DFT results

In7PAs6 (R3m)
functional: SevenNet-0 (machine-learned potential)
remark: without LO-TO splitting
highest optical phonon frequency at Γ: 292 cm-1

WReS4, nanosheet, εxx = +2%, other strain components zero, x ∥ shortest lattice vector
functional: r2SCAN meta-GGA
mean density of states in a window of roughly ±0.2 eV centred on EF: 0.425 states/eV per atom
ΔE vs. the undeformed cell: 0.870 meV per atom
σ2D (uniaxial, tensile positive): 1.248 N/m